{"formula": "Ba₂RhNi₂", "sg": "R3̄m", "xc": "HSE06", "D(E) averaged from about 0.2 eV below to about 0.2 eV above E_F [states/eV per atom]": 0.494}
{"formula": "Ta₅W₄Pt(101)", "sg": "P4/mmm", "case": "film 12.7 angstroms in thickness", "xc": "LDA", "D(E) averaged from about 0.2 eV below to about 0.2 eV above E_F [states/eV per atom]": 0.794}
{"formula": "Mg2PdAu8", "sg": "C2/m", "case": "(001) surface, 12.4 Å film", "xc": "r2SCAN", "D(E) averaged from about 0.2 eV below to about 0.2 eV above E_F [states/eV per atom]": 0.282}
{"formula": "Cu₈Al₃(100)", "sg": "C2/m", "case": "film 8.0 angstroms in thickness", "xc": "PBEsol", "remark": "doubtful", "D(E) averaged from about 0.2 eV below to about 0.2 eV above E_F [states/eV per atom]": 0.361}
{"formula": "Ru₄NiAl₅", "sg": "P4/mmm", "xc": "HSE06", "D(E) averaged from about 0.2 eV below to about 0.2 eV above E_F [states/eV per atom]": 0.477}
{"formula": "ScZrTe", "sg": "P4/nmm", "case": "(100) surface, 12.2 Å film", "xc": "mBEEF", "D(E) averaged from about 0.2 eV below to about 0.2 eV above E_F [states/eV per atom]": 0.763}
{"formula": "GdCoSi₃", "sg": "I4mm", "xc": "PBEsol+SOC", "D(E) averaged from about 0.2 eV below to about 0.2 eV above E_F [states/eV per atom]": 0.342, "maximum atom-resolved spin moment [μB]": 6.692, "maximum absolute site-resolved orbital moment m_orb [μB]": 0.056}
{"formula": "Ru2Ni2Cu3", "sg": "R3m", "case": "(11-20) surface, 6.4 Å film", "xc": "PBEsol", "D(E) averaged from about 0.2 eV below to about 0.2 eV above E_F [states/eV per atom]": 1.143, "spin polarisation near the Fermi level [%]": -10.00, "maximum atom-resolved spin moment [μB]": 0.439}